Q: What does DFT (PBEsol) give for CaGeTe2 (Pm) (remark: doubtful)?
A: The static relative permittivity is 37.1.

Task: estimate the DFT (r2SCAN) result for cubic Cs4ClBr3 (Pm-3m, cubic) (constrained to the Fr4ClBr3 lattice).
Answer: static relative permittivity 6.8

Task: estimate the DFT (PBEsol) result for Be2Sn2P3As (C2) (+2.4% biaxial strain in the (001) plane) (remark: doubtful).
Answer: static relative permittivity 14.1

Task: estimate the DFT (r2SCAN) result for Rb2SnCl4Br2 (I4/mmm).
Answer: static relative permittivity 7.2

Task: estimate the DFT (PBEsol) result for orthorhombic ZrGeO4 (zirconium germanate) (Cmmm, orthorhombic).
Answer: static relative permittivity 24.7

Task: estimate the DFT (r2SCAN) result for RbBrF2 (R-3m) (-2.25% biaxial strain in the (0001) plane).
Answer: static relative permittivity 5.0

Task: estimate the DFT (r2SCAN) result for rhombohedral BaGeO3 (barium germanate) (R-3, rhombohedral) (biaxially strained by +1% in the (11-20) plane).
Answer: static relative permittivity 15.0

Q: What does DFT (PBEsol) give for orthorhombic Al2PSb (Pmc2_1, orthorhombic) (under uniaxial strain of -1.2% in the [001] direction) (remark: doubtful)?
A: The static relative permittivity is 12.4.

Q: What does DFT (r2SCAN) give for orthorhombic Mg2Zn2STe3 (Pmm2, orthorhombic) (under uniaxial strain of +3% in the [100] direction)?
A: The static relative permittivity is 9.9.

Task: estimate the DFT (r2SCAN) result for CaCdAsH (P63mc) (+0.5% uniaxial strain along [11-20]).
Answer: static relative permittivity 15.8

Task: estimate the DFT (r2SCAN) result for rhombohedral Rb4KH5 (R-3m, rhombohedral) (constrained to the Cs4KH5 lattice).
Answer: static relative permittivity 10.7

Task: estimate the DFT (r2SCAN) result for triclinic CaBr3 (P-1, triclinic).
Answer: static relative permittivity 10.8

Q: What does DFT (PBEsol) give for α-germanium nitride (under uniaxial strain of -1.2% in the [11-20] direction)?
A: The static relative permittivity is 10.0.
Experiment gives Ge3N4 (phase not stated) a static permittivity of 6.5 (film).

Task: estimate the r2SCAN+D3(BJ)-ATM result for zincblende boron phosphide.
Answer: static relative permittivity 8.8
Measurements on it find a static permittivity of 11 (cubic, 298 K).

Task: estimate the DFT (PBEsol) result for tetragonal HfZr2TiO8 (P-42m, tetragonal) (biaxially strained by +0.5% in the (100) plane).
Answer: static relative permittivity 31.5

Task: estimate the N12 result for rock-salt CaO (Fm-3m) (+0.8% biaxial strain in the (111) plane).
Answer: static relative permittivity 17.0
In the lab, unstrained CaO (NaCl type, Fm-3m) shows a static permittivity of 12.

Q: What does DFT (r2SCAN) give for triclinic SrCu2SiS3Se (P1, triclinic) (biaxially strained by +1.6% in the (001) plane)?
A: The static relative permittivity is 10.5.

Q: What does DFT (r2SCAN) give for tetragonal MgZn4Te5 (I-4, tetragonal)?
A: The static relative permittivity is 9.8.

Q: What does DFT (PBEsol) give for monoclinic CsRbBr4 (C2/m, monoclinic)?
A: The static relative permittivity is 10.1.

Task: estimate the DFT (PBEsol) result for rhombohedral Zn3Al2Te6 (R3, rhombohedral).
Answer: static relative permittivity 11.1

Task: estimate the DFT (r2SCAN) result for HfNb2O7 (Pa-3).
Answer: static relative permittivity 10.4

Task: estimate the DFT (PBEsol) result for Sc2Se3 (R-3c) (remark: doubtful).
Answer: static relative permittivity 25.7

Q: What does DFT (PBEsol) give for tetragonal ScInAl2N4 (P-4m2, tetragonal)?
A: The static relative permittivity is 10.8.

Task: estimate the r2SCAN+D3(BJ) result for BaSrSe2O8 (R-3).
Answer: static relative permittivity 8.9